Calculated properties

According to DFT-PBE, neutral antisite antimony on the manganese sublattice in manganese platinum antimonide MnPtSb (space group No. 216) (24-atom supercell) has an average DOS within approximately ±0.4 eV of the Fermi level of 0.302 states/eV per atom, a spin polarization near E_F of 46.19 %, a total spin magnetic moment of the cell of 28.32 μ_B and a maximum atom-resolved spin moment of 3.878 μ_B.
At the DFT-PBEsol level, Li3Ga2AlS3O3 (space group No. 1) shows a conduction-band effective mass of 0.83 m_0.
According to DFT-PBEsol, Ta2BP (space group No. 166) has an average volume per atom of 14 Å³/atom.
At the PET-OMAD-S (machine-learned potential) level, K10Au2As3P (space group No. 156) shows a maximum zone-centre vibrational frequency of the computational cell of 320.7 1/cm and a ΔE_mix vs. P63/mmc K5AuAs2 and P63/mmc K5AuP2 of 0.140 meV per atom.
At the DFT (r2SCAN) level, a sulfur substitutional on nitrogen in In3NAs2 (space group No. 156) (on 1 of 4 sublattice sites) shows an average DOS within approximately ±0.4 eV of the Fermi level of 0.094 states/eV per atom.
According to SevenNet-l3i5 (machine-learned potential), the lithium hafnium fluoride Li2HfF6 (space group No. 162) has a ΔE_f of -3.5 eV/atom.
According to WC, a neutral niobium vacancy in a sheet of niobium sulfide NbS2 (36-atom supercell) (remark: doubtful) has an average DOS within approximately ±0.4 eV of the Fermi level of 0.646 states/eV per atom.
According to revPBE, a two-dimensional structure of Sn2Pt2Se7S (remark: doubtful: it includes the strain energy of another functional's geometry) has a mixing energy relative to isostructural SnPtS4 and SnPtSe4 sheets of 6.613 meV per atom.